| formula | space group | theory | remark | result |
|---|---|---|---|---|
| Hf3Zr2P2 | C2/m | r2SCAN | metallic, and in good metals electrons carry most of the heat | bulk over shear modulus 2.68; longitudinal sound speed 4.41 km/s; transverse sound speed 2.20 km/s; mean sound speed 2.47 km/s; Debye temperature 275 K; minimum lattice thermal conductivity 0.68 W/(m K) |
| Zr2NbTe6 | C2/m | HSE06 | - | calculated band gap 0.00 eV |
| LiTlCl4 | P-42c | r2SCAN+rVV10 shifted to the HSE06 gap | - | onset of direct absorption at 1 per μm 3.62 eV; calculated onset above band gap 0.01 eV; onset of direct absorption at 10 per μm 4.03 eV; direct absorption at 589 nm 0.00 per μm; efficiency of an ideal solar cell 0.5 μm thick by direct absorption 0.8 % |
| TiNbCu2Ge4 | P4mm | r2SCAN | - | electrons per atom (filled shells, Ge 4s) 1.4; band centre from the Fermi level (filled shells, Ge 4s) -9.13 eV; electrons per atom (filled shells, Ge 4p) 2.9; band centre from the Fermi level (filled shells, Ge 4p) -3.78 eV |
| PbMnCl6 | C2/c | r2SCAN+U+rVV10 | - | field gradient Vzz (Pb) 13.7 ×10²¹ V/m²; field gradient's asymmetry (Pb) 0.01; field gradient Vzz (Mn) 0.38 ×10²¹ V/m²; field gradient's asymmetry (Mn) 0.78; quadrupole coupling size (Mn) 3.07 MHz; highest NQR line (Mn) 0.842 MHz |
| RbSr2CdF8 | Pmmm | HSE06 | - | calculated least direct gap 2.44 eV |
| Cs2MgGeS4 | Fddd | r2SCAN+rVV10 | - | energy above hull 34 meV/atom; cohesive energy 3.73 eV/atom; density 3.27 g/cm³ |
| BaSn3S4 | Cmcm | r2SCAN with spin–orbit coupling | - | valence spin splitting 0.00 meV; valence spin splitting coefficient α 0.00 eV Å; conduction spin splitting 0.00 meV; conduction spin splitting coefficient α 0.00 eV Å |
| LaPdAs2 | P4/nmm | r2SCAN | - | nearest neighbours (Pd–As) 2.55 Å; nearest neighbours (As–As) 2.92 Å; nearest neighbours (La–As) 3.16 Å |
| BaCeAgS3 | Cmcm | r2SCAN+rVV10 | - | volume 25.4 Å³/atom |
| ordered Ni2Ga0.5Al0.5 | C2/m | r2SCAN | - | resistivity times mean free path along worst axis 10.3 ×10⁻¹⁶ Ω m² |
| Y4ScP5 | I4/m | r2SCAN | - | elastic constant (C16) 16.8 GPa |
| ZnNiFe4O8 | R3m | r2SCAN+U | - | nearest neighbours (Fe–O) 1.90 Å; nearest neighbours (Zn–O) 1.95 Å; nearest neighbours (Ni–O) 2.05 Å |
| MgZn2-type YRu2 | - | r2SCAN | - | volume 17.6 Å³/atom |
| Ag2CdSiTeS3 | Cm | HSE06 | - | calculated band gap 1.50 eV |
| SrZnAl | P-6m2 | r2SCAN | - | quadrupole coupling size (Zn) 30.6 MHz; highest NQR line (Zn) 9.18 MHz; field gradient Vzz (Al) 3.22 ×10²¹ V/m²; field gradient's asymmetry (Al) 0.00; quadrupole coupling size (Al) 11.4 MHz; highest NQR line (Al) 3.42 MHz |
| La4Au9Al13 | P-6m2 | r2SCAN | - | states at Fermi level with spin-orbit coupling 0.37 per eV per atom |
| Ca2Ag4InSn3 | P-4m2 | r2SCAN | - | states at the Fermi level 0.42 per eV per atom |
| Ba5Te4I | Immm | r2SCAN+rVV10 | - | reflectance (450 nm) 20 %; reflectance (550 nm) 15 %; reflectance (633 nm) 12 %; reflectance (650 nm) 11 % |
| NaBiCd2O4 | I-4m2 | r2SCAN | - | volume 13.6 Å³/atom |
| Y2I3 | C2/m | r2SCAN+rVV10 | - | shear modulus 9.8 GPa; Young's modulus 24.5 GPa; Poisson ratio 0.25; density 4.79 g/cm³; hydrostatic bulk modulus 15.1 GPa; universal anisotropy index 1.2 |
| RbBiCuCl6 | C2 | r2SCAN+U+rVV10 | - | mean Bader basin volume (Rb) 28.9 Å³; mean Bader basin volume (Bi) 20.6 Å³; mean Bader basin volume (Cu) 11.1 Å³; mean Bader basin volume (Cl) 33.3 Å³ |
| TiAuZnGa | Pmmm | r2SCAN | - | elastic constant (C11) 186 GPa; elastic constant (C12) 107 GPa; elastic constant (C13) 96.0 GPa; elastic constant (C22) 207 GPa; elastic constant (C23) 101 GPa; elastic constant (C33) 191 GPa |
| ScMg4Ga5 | P4/mmm | r2SCAN | - | volume 18.5 Å³/atom |
| Ra2PbThO6 | R-3 | r2SCAN shifted to the HSE06 gap | - | refractive index at long wavelengths 2.06; electronic permittivity 4.25; refractive index at 589 nm 2.12; birefringence at long wavelengths 0.012; birefringence at 589 nm 0.012; Abbe number 26 |
| TaPd3Au | C2/m | r2SCAN | - | plasma frequency 3.24 eV; rms Fermi velocity 3.99 ×10⁵ m/s; resistivity times mean free path 21.0 ×10⁻¹⁶ Ω m²; lowest plasma frequency 2.36 eV; highest plasma frequency 3.99 eV; resistivity times mean free path along best axis 14.7 ×10⁻¹⁶ Ω m² |
| CaBi2 | I41/amd | r2SCAN+rVV10 | - | energy of formation -0.63 eV/atom |
| Mg2BeBr6 | C2/c | r2SCAN+rVV10 | - | electron mass (at 4° from c) 0.38 m_e; electron mass (across that direction) 0.36 m_e |
| Tl3PO3S | P63 | r2SCAN+rVV10 | - | field gradient Vzz (Tl) -17.5 ×10²¹ V/m²; field gradient's asymmetry (Tl) 0.09; field gradient Vzz (P) 2.90 ×10²¹ V/m²; field gradient's asymmetry (P) 0.00; field gradient Vzz (O) 7.26 ×10²¹ V/m²; field gradient's asymmetry (O) 0.54 |
| C19H14N2O4 | P-1 | r2SCAN+rVV10 | - | mean Bader charge (C) 0.27 e; mean Bader charge (H) 0.16 e; mean Bader charge (O) -1.17 e; mean Bader charge (N) -1.31 e |
| Nd4O4Se3 | Amm2 | r2SCAN shifted to the HSE06 gap | - | refractive index at 589 nm (along a) 4.37; refractive index at 589 nm (along b) 2.41; refractive index at 589 nm (along c) 2.29 |
| NaCaRhH6 | F-43m | r2SCAN | - | volume 10.2 Å³/atom |